With HSE06 ΔSCF on r2SCAN geometries, we obtain for the Y<sub>Ge</sub>–F<sub>O</sub> center in quartz-type germanium dioxide (charge -2, atom: Y with 4 O at 2.11 to 3.01 Å and 1 F at 2.23 Å, part of the defect) (remark: such values missed their lab check, which had only other elements) an Y 3d core-level binding energy shift relative to substitutional Y on the Ge site in charge state -1 of -0.35 eV. Calculations on ZrO<sub>2</sub> (Pca2₁) doped with Ce at 12.5% of the cation sublattice ((001) epitaxial film, -2% biaxial strain, alloy modeled by one Zr<sub>28</sub>Ce<sub>4</sub>O<sub>64</sub> SQS, polarization reversal of 32 formula units along the lowest path found without constraints) with HSE06 on r2SCAN+rVV10 geometries yield a calculated E<sub>g</sub> (at the transition state) of 4.05 eV. With binary-encounter-Bethe (BEB) theory on Hartree-Fock orbitals with an ωB97M-V threshold, we obtain for gaseous SeMe(tBu) (name: (tert-butyl)(methyl)selenium) (remark: not checked against measurements) a Maxwellian-averaged ionization rate coefficient at an electron temperature of 2 eV of 7.9e-16 m³/s, a Maxwellian-averaged ionization rate coefficient at an electron temperature of 3 eV of 4.9e-15 m³/s, a Maxwellian-averaged ionization rate coefficient at an electron temperature of 5 eV of 2.7e-14 m³/s and a Maxwellian-averaged ionization rate coefficient at an electron temperature of 10 eV of 1.3e-13 m³/s. Calculations on an O atom (bonded to 3 In at 2.12 to 2.16 Å) in amorphous ternary oxide containing indium and zinc in a mole ratio of 1 to 1 (pristine structure from quench run 7) with HSE06 on r2SCAN geometries (remark: such values missed their lab check; a learned potential made the glass) yield an electric quadrupole coupling constant C_Q of the O-17 nucleus of 4.89 MHz. Calculations on Mo(C<sub>6</sub>H<sub>6</sub>)<sub>2</sub>* on Mo(110) with RPBE//rev-vdW-DF2 (remark: the same calculation in rev-vdW-DF2 missed its lab check) yield an adsorbate binding energy (negative = attractive) of -0.15 eV. With HSE, we obtain for a V_N–H complex near the Al<sub>2</sub>O<sub>3</sub>/Al<sub>0.25</sub>Ga<sub>0.75</sub>N(0001) interface (1.5 Å deep in Al<sub>0.25</sub>Ga<sub>0.75</sub>N, interface 1, Ga-face (0001) Al<sub>0.25</sub>Ga<sub>0.75</sub>N/Al<sub>2</sub>O<sub>3</sub>) (remark: one site in one model) a total spin magnetization in charge state 0 of 0.00 μB, a shortest interatomic distance from the H atom to a bonded neighbour, Ga, charge state 0 of 1.615 Å and a partial charge of the hydrogen atom from intrinsic atomic orbitals, charge state 0 of -0.20 e. With PBEsol on rescaled r2SCAN geometries, we obtain for cleavage through a sheet of Se on Ir sites in the (111) plane of Ir in Fm-3m (3.91 Se per nm² or 1 per 4 primitive cells of the plane, neutral cell, cut between atomic planes 2.22 Å apart) (remark: not checked against measurements) a relaxed work of separation W<sub>sep</sub> (both surfaces combined) of 3.79 J/m2. With GGA-PBEsol, we obtain for the band of the antisymmetric deformation of CH3 bonded to Si (6 modes per cell) at the reacting site before the step O-SiMe3* + SiCl4 → O-SiCl3* + SiMe3Cl (earlier: SiMe3(NMe2) binds at O-H and loses NMe2 as HNMe2) on hydroxylated α-cristobalite SiO<sub>2</sub>(101) (single silanols, 4.9 OH/nm²) (cell area 1.6 nm²) (remark: not checked against measurements) an out-of-plane IR intensity per cell of 11 km/mol. With HSE06 ΔSCF on r2SCAN+rVV10 geometries, we obtain for a Cl atom (bonded to Ga of the surface) of reacted AlCl3 (split into AlCl2 (on Ga and O) and Cl (on Ga)) on clean β-Ga<sub>2</sub>O<sub>3</sub>(010) surface (θ = 0.73 nm⁻²) (remark: its lab check passed, but had no case like this; the surface is metastable, as it has a lower form; other products may be lower) a BE(Cl 2p3/2) relative to E<sub>vac</sub> of the surface prior to adsorption (single-line experimental calibration) of 204.25 eV. With CCSD(T)//ωB97X-D3(BJ), we obtain for gaseous SnCl3(OEt) (name: trichloro(ethoxo)tin) (remark: not checked against measurements; the ion is at best metastable) an IE_ad of 9.96 eV. Calculations on a-SiO<sub>2</sub> (low density) containing one interstitial Rh atom (q = -1, E<sub>F</sub> = E<sub>g</sub>/2 above the VBM, average of the lowest-energy sites of all cells) with r2SCAN+rVV10 on r2SCAN geometries (remark: not checked against measurements; the glass is a bond-switching model) yield a solution energy relative to bulk Rh of 5.36 eV and an incorporation energy relative to an isolated Rh atom of -0.43 eV. Calculations on a Ga atom (neighbours O at 1.83, 1.83, 1.85 and 1.95 Å; nearest metal Ga at 2.95 Å; 2.27 Å from the defect) at interstitial H (charge +1; as a hydroxyl; nearest metals Ga at 2.3 Å, Zn at 2.4 Å, Zn at 2.5 Å, Zn at 2.7 Å and Ga at 2.9 Å) in amorphous indium gallium zinc oxide with an atomic ratio of In:Ga:Zn = 1:3:2 with r²SCAN (remark: not checked against measurements; a learned potential made the glass; includes a lasting rearrangement of the glass; without the cell's charged background, about 0.2 eV higher per unit of positive charge; with the core hole its sign may differ) yield an initial-state ΔBE(Ga 1s) vs. the Ga mean in the defect-free film of 0.58 eV and an initial-state ΔBE(Ga 1s) vs. the same atom without the defect of 0.36 eV.